Ca₂PdAu₃In₂ in No. 156, substitutional Na on the Ca site (Na_Ca) (14-fold site), 1 in every 8 substituted by MS-B86bl (remark: doubtful: it includes the strain energy of another functional's geometry) => substitution energy 1.53 eV
Ag4SiGeTe6 in Cm by DFT-r2SCAN => computed band gap 0.47 eV